compound & symmetry & system & method & remark & formation energy [eV] \\
\hline
WMoS2Se2 & P3m1 & neutral Se-on-W antisite (next to 6 S), 36-atom cell, from the pure elements & PET-OMat-S (machine-learned potential) & doubtful: it includes the strain energy of another functional's geometry & 5.60 \\
H$_5$As$_3$O$_{10}$ & P$\bar{1}$ & $\mathrm{v_{H}}^{×}$ defect (site 1 of 3), 36-atom supercell, elemental reference states & rev-vdW-DF2 & - & 3.14 \\
rutile IrO$_2$ & - & $\mathrm{v_{Ir}}^{×}$ defect, 24-site supercell, μ_Ir at the Ir-rich limit & PBE & doubtful: it includes the strain energy of another functional's geometry & 2.49 \\
NiAl2 & P-3m1 & neutral Al vacancy, 27-atom cell, Ni-rich & r²SCAN & - & 1.26 \\
TiMoS3Te & P3m1 & neutral S vacancy (site 1 of 3), 24-atom cell, from the pure elements & PET-OMat-S (machine-learned potential) & doubtful: it includes the strain energy of another functional's geometry & 1.27 \\
GeS$_2$ & Ibam & $\mathrm{v_{S}}^{×}$ defect, in-plane strain: -2.4% biaxial, plane: (001), cell size: 36 atoms, μ_Ge at the Ge-rich limit & rVV10 & - & 1.25 \\
TiTaAl6 & Cmmm & neutral Al vacancy (site 1 of 3), 32-atom cell, from the pure elements & PBEsol & - & 2.37 \\
AlAg & P4/mmm & $\mathrm{v_{Al}}^{×}$ defect (next to 4 Ag and 8 Al), 24-site supercell, μ_Ag at the Ag-rich limit & PBE & doubtful & 0.61 \\
Cd$_2$HgS$_2$Se & P3m1 & $\mathrm{Hg_{Cd}}^{×}$ defect (next to 3 S and 1 Se), 24-atom supercell, elemental reference states & PBEsol & - & 0.68 \\
ordered MoS$_{1.5}$Se$_{0.5}$ & P3m1 & $\mathrm{S_{Mo}}^{×}$ defect (next to 6 S), 24-atom supercell, elemental reference states & r2SCAN+D3(BJ)-ATM & - & 6.75 \\
CdZn$_5$S$_6$ & P3m1 & $\mathrm{Li_{i}}^{×}$ defect, 36-atom supercell, elemental reference states & PBEsol+D3(BJ) & doubtful: it includes the strain energy of another functional's geometry & 0.16 \\
AlP & I$\bar{4}$m2 & $\mathrm{H_{i}}^{×}$ defect, in-plane strain: -2% biaxial, plane: (001), cell size: 32 atoms, μ_Al at the Al-rich limit & MACE-MPA-0 (machine-learned potential) & - & 1.59 \\
spinel Ge$_3$N$_4$ & - & $\mathrm{v_{Ge}}^{×}$ defect (4-fold site), 28-site supercell, μ_N at the N-rich limit & PBEsol & - & 7.92 \\
Sc$_3$Zn$_2$InO$_8$ & Cm & $\mathrm{v_{O}}^{×}$ defect (site 5 of 8), 28-atom supercell, elemental reference states & PBEsol & - & 4.22 \\
In$_2$AlN$_3$ & P3m1 & $\mathrm{O_{i}}^{×}$ defect, 24-atom supercell, elemental reference states & PBE & doubtful: it includes the strain energy of another functional's geometry & 0.01 \\
zinc-blende ZnO & - & $\mathrm{v_{Zn}}^{×}$ defect, 32-site supercell, μ_Zn at the Zn-rich limit & PBE & - & 5.25 \\